Compound	Case	Functional	Remark	Fermi level above the amorphous InGaZnO₄ VBM at which charge states +4 and +2 have equal formation energy [eV]
near-interfacial V_O defect with one S atom added, a-SiO₂ on a-InGaZnO₄, model #2	1.3 Å into the amorphous InGaZnO4 from interface 2	r2SCAN meta-GGA	one site in one model; the glass itself may hold the carrier; includes a wider rearrangement of the stack; an unsure charge correction; its depth differs with its charge; the same calculation in HSE06 missed its lab check	0.92